Simulation summary

1. Hf3O (P6322): HSE06 density of states within about 0.2 eV of the Fermi energy 0.385 states/eV per atom
2. ordered Fe2Ga0.5Al2.5 (#123), (110) face, 4.1 Å thick film: r2SCAN density of states within about 0.2 eV of the Fermi energy 0.341 states/eV per atom, spin polarization near EF -20.26 %, largest atomic spin magnetic moment 2.576 μ_B
3. Ca2Rh intermetallic (#140): TM density of states within about 0.2 eV of the Fermi energy 0.589 states/eV per atom
4. Pt2Cu3Al2 intermetallic (#160): HSE06 density of states within about 0.2 eV of the Fermi energy 0.310 states/eV per atom